We ran HSE06+D3 on SiICl in P21/m and found that its formation energy is -0.70 eV per atom.
We ran DFT (r2SCAN) on Ac2GeTe7 in Cmm2, orthorhombic (wavelength: 633, thickness: 10) and found that its least plasma energy over polarisations is 0.65 eV, its width of the clear window above the lowest plasmon is 0.00 eV, its reflectance at 633 nm is 41 %, its plasmonic quality −ε1/ε2 at 633 nm is 0.00, its lightness L* is 67 and its redness a* is 6.